DFT (r2SCAN) run on diamond cubic Si (Fd-3m, no. 227), complex of substitutional indium and an interstitial nickel atom (In_Si–Ni_i), minimum-energy configuration at every charge state finished: lowest principal elastic dipole moment at charge +1 and EF = Ev (positive sign: defect expands the lattice) = -0.3 eV, elastic dipole P_mid (intermediate eigenvalue, positive for outward expansion of the crystal), charge +1, EF = VBM = 13.8 eV, largest principal elastic dipole component, q = +1, Fermi level referenced to and set at the VBM (positive sign for lattice dilation) = 17.6 eV
DFT (r2SCAN) run on hexagonal GaN, mercury-on-gallium substitution (Hg_Ga), in the q = -1 charge state (remark: such values missed their lab check) finished: N 1s BE(defective) − BE(pristine), initial state only, 3-atom mean for the lower-valued of 2 kinds of site at 2.2 Å from the defect centre = -0.86 eV, initial-state N 1s core-level binding energy shift relative to the pristine crystal for an atom 2.2 Å from the defect center (higher value of 2 inequivalent site types at that distance) = -0.76 eV
rev-vdW-DF2 run on Ti substituted for one Si atom 5.1 Å below the Si-terminated C49-TiSi2(021) surface, cell axes ordered a < c < b (remark: this method missed its lab check on pure metals; the real surface would probably be partly covered by its own adatoms) finished: formation energy of substitutional Ti on the Si site (referenced to the elemental solids) = 1.22 eV
ωB97M-V/SMD//B3LYP-D4 run on the aqueous cleavage of the Si-Si bond of SiH3-SiH3 (a cluster model of silicon) by F⁻, 4 further explicit waters, etchant at 1 mol/L, associative path (remark: this method missed its lab check) finished: Gibbs energy change ΔG for forming the prereaction complex from the separated reactants at 25 °C = 27.6 kJ/mol, G(TS1) − G(separated reactants) for Si–F formation at 25 °C = 62.1 kJ/mol, G_rel of the 1st intermediate (adduct, T = 25 °C, referenced to separated reactants) = 49.7 kJ/mol, second-intermediate free energy referenced to the free reactants (bond broken, entering group bonded to the centre, 25 °C) = 75.1 kJ/mol, Gibbs free energy of intermediate 3 (bond cleaved, new group on the central atom) relative to the separated reactants at 25 °C = 75.3 kJ/mol, fourth transition-state free energy with respect to infinitely separated reactants (hydrogen transfer, 25 °C) = 77.4 kJ/mol
r2SCAN+rVV10 run on amorphous HfSiO4, reaction Si-O + NH3 → Si-NH2 + H-O of one molecule with one Si-O bond, at one 1.59 Å bond picked as typical, with the attacked Si bonded to 4 O, and the leaving O to 1 Si and 1 Hf at an angle of 157° to the bond, in the product (remark: a learned potential made the glass; other bonds change too; the attacked bond doesn't fully break) finished: Bader charge on Si at the site of attack = 3.20 e, leaving O Bader charge = -1.40 e, Bader charge of the nitrogen from the molecule = -1.57 e, atoms-in-molecules (AIM) net charge of the transferred hydrogen = 0.64 e
rev-vdW-DF2 on r2SCAN+rVV10 geometries run on vitreous MgAl2O4, one N2 molecule (remark: not checked against measurements; a learned potential made the glass; in some cells the gas is partly an ion, which semilocal DFT favours) finished: solution energy at the most stable site (relative to the free gas, negative if bound, median of 5 cells) = 1.02 eV
PBEsol on HSE06 geometries run on monoclinic ZrO2 (P21/c, no. 14), complex of a carbon-on-oxygen substitution and a gallium-on-zirconium substitution (C_O–Ga_Zr), charge 0, spin 1/2, on the O site with 3 Zr at a mean 2.09 Å, about C1 symmetry, nucleus: O with 3 Zr at 2.03 to 2.18 Å, 2.98 Å from the atom with the most spin (remark: this charge is never the stable one) finished: ¹⁷O isotropic hyperfine coupling constant = -6.13 MHz, axial component of the ¹⁷O hyperfine tensor, (A∥ − A_iso)/2 = -2.56 MHz, ¹⁷O quadrupole coupling constant = 0.47 MHz, ∫(ρ↑ − ρ↓) dV over the atom's Voronoi cell = 0.021 electrons
DFT (r2SCAN) run on amorphous In-Ga-Zn oxide (In:Ga:Zn = 5:1:3), O atom (bonded to 3 In and 1 Zn; 2.84 Å from the defect) at an O vacancy holding one H (charge +1; as H on metal; the missing O was bonded to 1 In, 1 Ga and 1 Zn; nearest metals Ga at 1.7 Å, Zn at 1.8 Å, In at 2.3 Å, Zn at 3.4 Å and In at 3.5 Å) (remark: not checked against measurements; a learned potential made the glass; without the cell's charged background, about 0.2 eV higher per unit of positive charge; with the core hole its sign may differ) finished: O 1s binding energy shift without final-state effects, relative to the O average in the defect-free film = 0.19 eV, initial-state ΔBE(O 1s) vs. the same atom without the defect = 0.17 eV
rev-vdW-DF2//r2SCAN+rVV10 run on sixfold-coordinated site on the α-AlF3 (01-12) surface, reaction AlCl* + 2 F* → Al vacancy + AlF2Cl(g) at a top Al atom (originally bonded to 6 F), surface unit cell of 1.92 nm² (remark: not checked against measurements) finished: energy to desorb the etch product = 4.70 eV
r2SCAN+rVV10 run on hydroxylated m-HfO2(001) at a bridging OH coverage of 7.6 nm⁻², N atom (bonded to 2 C, and to Hf of the surface) of intact adsorbed pyridine, coverage 0.95 × 10¹⁴ cm⁻² finished: N-C bond distance = 1.34 angstrom, N–Hf(surf) bond length = 2.42 angstrom, vertical offset Δz from the highest non-H atom of the pre-adsorption surface = 1.1 angstrom
HSE06-D3(BJ) on r2SCAN+rVV10 geometries run on bilayer of BiTeBr (Te-Bi-Br from the bottom) in AbC BaC stacking, stacking order: bottom → top, anions: uppercase (remark: not checked against measurements; sensitive to the layer spacing, which this method didn't relax) finished: total energy minus that of the AbC AcB-stacked structure = -7.00 meV per unit cell
r2SCAN+rVV10 run on Pca2₁ ZrO2 with 6.25% V on cation sites and 3.12% N on anion sites, stress-free cell, one SQS of composition Zr30V2O62N2, uniform +P to -P reversal, polar ↔ spacer layers finished: VTS per cation = 33.95 Å3, calculated E_gap (at the transition state) = 2.7 eV